When Ca migration by the vacancy mechanism in NiSi2 in Fm-3m (on Si's site, paired with a vacancy of Si) is calculated with r2SCAN (remark: not checked against measurements), the solute–vacancy binding energy (positive = attractive) is 1.31 eV. When germanium diffusing by the vacancy mechanism in TaN in P-62m, no. 189 (on the Ta sublattice, in a pair with one Ta vacancy) is calculated with optB86b-vdW on r2SCAN geometries (remark: not checked against measurements; may not be converged with the cell's size; a structure wasn't relaxed in its final electronic state), the solute–vacancy binding energy (positive = attractive) is -0.32 eV. We ran optB86b-vdW on r2SCAN geometries on tantalum diffusing by the vacancy mechanism in IrAl in Pm-3m, no. 221 (on the Al sublattice, in a pair with one Al vacancy) (remark: not checked against measurements; may not be converged with the cell's size) and found that its solute–vacancy binding energy (positive = attractive) is 0.28 eV. We ran PBEsol on r2SCAN geometries on tin diffusing by the vacancy mechanism in Ti2AlN in P63/mmc, no. 194 (on the Al sublattice, in a pair with one Al vacancy) (remark: not checked against measurements) and found that its solute–vacancy binding energy (positive = attractive) is 0.25 eV. When La migration by the vacancy mechanism in W in Im-3m (on W's site, paired with a vacancy of W) is calculated with r2SCAN (remark: not checked against measurements; may not be converged with the cell's size), the solute–vacancy binding energy (positive = attractive) is 1.82 eV. When Nb migration by the vacancy mechanism in RuAl in Pm-3m (on Al's site, paired with a vacancy of Al) is calculated with r2SCAN (remark: not checked against measurements; the vacancy wasn't relaxed in its final electronic state; in the lowest pair an atom of Ru has filled the Al vacancy and left its own site empty), the solute–vacancy binding energy (positive = attractive) is 0.01 eV. We ran PBEsol on r2SCAN geometries on Be migration by the vacancy mechanism in NbC in Fm-3m (on C's site, paired with a vacancy of C) (remark: not checked against measurements; the ideal crystal is unstable in this method) and found that its solute–vacancy binding energy (positive = attractive) is -0.15 eV. We ran optB86b-vdW on r2SCAN geometries on germanium diffusing by the vacancy mechanism in Ta2AlC in P63/mmc, no. 194 (on the Al sublattice, in a pair with one Al vacancy) (remark: not checked against measurements) and found that its solute–vacancy binding energy (positive = attractive) is 0.22 eV.